* F_i in a-In2O3, at a site where it rests at charge -1 as a fluoride ion, with F bonded to In at 2.21 Å, In at 2.34 Å, Fermi level at the conduction band minimum, against ½F2: HSE06 (relaxed in HSE06) (remark: a learned potential made the glass; not checked against measurements; one site in one model) energy of formation for charge state -1 -2.59 eV
* gas-phase protolysis Rh(Me-amd)(CO)2 + CH3OH → Rh(CH3O)(CO)2 + HMe-amd, HMe-amd: N,N'-dimethylacetamidine, Me-amd: N,N'-dimethylacetamidinate: ωB97X-D3(BJ) activation entropy ΔS‡ at 298 K and 1 bar for the singlet pathway from isolated reactants -179.0 J/(mol K), zero-point energy correction to the activation enthalpy from separated reactants (singlet pathway) 5.1 kJ mol⁻¹
* Mo2C [Pbcn, orthorhombic], Al diffusion via vacancies, on Mo's site, paired with a vacancy of Mo, axes a < c < b: optB86b-vdW on r2SCAN geometries (remark: not checked against measurements) vacancy–solute binding energy, positive for attraction 0.10 eV
* ScAgGe [P-62m, hexagonal], r2SCAN structure: HSE06 + Boltzmann transport with a constant relaxation time (remark: the same calculation in r2SCAN missed its lab check on Hall coefficients for a constant mean free path; the mean Hall coefficient's sign depends on the scattering that is assumed; so anisotropic that a polycrystal's value can lie far from the mean) low-field Hall coefficient R0 for H ∥ a at T = 295 K -3.49 ×10⁻¹⁰ m³/C, low-field ordinary Hall coefficient RH at 295 K for B ∥ c 118 ×10⁻¹⁰ m³/C, 295 K ordinary Hall coeff. (low field, avg. over directions, − for electrons, + for holes) 37.0 ×10⁻¹⁰ m³/C
* monoclinic HfO2 [P21/c], Au on Hf's site, net spin 0 μB at charge -3 and 1 μB at charge -4: DD-r2SCAN (remark: it has rearranged away from the named sites; one charge is never the lowest (negative U); the host also self-traps holes; such values missed their lab check) emission FWHM at 0 K for hole capture in charge state -4 0.50 eV
* OH-covered 4H-SiC (0001) face (one OH per topmost silicon atom), intact adsorbed HfBr4, coverage 1.02 per nm²: r2SCAN on r2SCAN+rVV10 geometries (remark: an idealized termination) adsorbate-induced VL shift vs. the surface before adsorption 1.97 eV
* a-SiO2 slab with 4.1 surface OH per nm², reaction O-H* + MoCp2H2 → O-MoH2(C5H5)* + CpH (MoCp2H2 = bis(cyclopentadienyl)dihydridomolybdenum), 1.45 nm² cell: rev-vdW-DF2//r2SCAN+rVV10 (remark: not checked against measurements; one patch of a glass that a learned potential made; the reference surface relaxed to a lower form; the slab has a lower form) reaction energy with the products still adsorbed, referenced to the separated reactants -0.46 eV, energy of the separated products relative to the separated reactants 1.17 eV, energy cost of desorbing the volatile by-product 1.63 eV
* MnP-type NiSi(010) / one sheet of h-BN / MnP-type NiSi(010) junction, listed from the bottom up, matched at 3:16:3 surface cells, strained by up to 2%, each crystal's close-packed rows turned from the last one's by 10° then 10°, taking the sheet's zigzag rows: r2SCAN+rVV10 (remark: an idealized interface; a layer is distorted or partly rebuilt; a lower structure may exist) areal net Bader charge density of the lower NiSi slab 0.1 e/nm², net Bader charge per area of the h-BN -0.1 e/nm², net areal Bader charge of the upper NiSi layer 0.1 e/nm²
* reaction NiCp2* → Ni(Cp)* + (Cp)* on Ni/Si-terminated NiSi(111) precovered with 2.6 Si per nm², 1.54 nm² cell: harmonic transition-state theory on RPBE//rev-vdW-DF2 (remark: the path may rise further; only an estimate, as no saddle converged; may be too fast, as any rise to the separated fragments isn't counted) log10 k_fwd (s⁻¹) at 200 °C -2.6, log10 k_fwd (s⁻¹) at 300 °C 0.2, log10 k_fwd (s⁻¹) at 400 °C 2.2, base-10 logarithm of the reactive sticking coefficient at 300 °C -15.3
* reaction Al(iPr-amd)(CH3)2* → Al(CH3)2* + iPr-amd* on Cu(111), iPr-amd: N,N'-diisopropylacetamidinate: harmonic transition-state theory on rev-vdW-DF2 (remark: this method missed its lab check on barriers) log10 k_fwd (s⁻¹) at 200 °C 2.2, log10 k_fwd (s⁻¹) at 300 °C 3.8, log10 k_fwd (s⁻¹) at 400 °C 4.9, log10 of the reverse rate coefficient in s⁻¹ per surface site at 300 °C, for unit coverages of the reacting species 9.3, base-10 logarithm of the reactive sticking coefficient at 300 °C -6.8
* pair of neutral B and In atoms in vacuum, lowest electronic state found: scalar-relativistic r2SCAN highest occupied one-electron energy level at an internuclear separation of 1.5 Å -5.80 eV, highest occupied one-electron energy level at an internuclear separation of 1.6 Å -5.77 eV, highest occupied one-electron energy level at an internuclear separation of 1.8 Å -5.38 eV, highest occupied one-electron energy level at an internuclear separation of 2 Å -5.05 eV
* H-covered In0.5Ga0.5P(001)-2×2, reaction AsH3(g) + H* → AsH2* + H2(g) (exchange with a surface group; the molecule's H atom bonds to the surface group's H atom, and the rest of the molecule stays on the surface) at a surface P atom, one H on each dimer, 1.28 nm² cell: transition-state theory on rev-vdW-DF2//r2SCAN+rVV10 (remark: not checked against measurements; one random arrangement of the alloy) log10 of the gas-surface reaction rate in s⁻¹ per free site at a reactant gas pressure of 1 Torr and 400 °C -4.8, log10 of the gas-surface reaction rate in s⁻¹ per free site at a reactant gas pressure of 1 Torr and 550 °C -3.4, log10 of the gas-surface reaction rate in s⁻¹ per free site at a reactant gas pressure of 1 Torr and 700 °C -2.4, log k (base 10, s⁻¹) referenced to the adsorbed state, T = 400 °C 3.0, log k (base 10, s⁻¹) referenced to the adsorbed state, T = 550 °C 4.5, log k (base 10, s⁻¹) referenced to the adsorbed state, T = 700 °C 5.6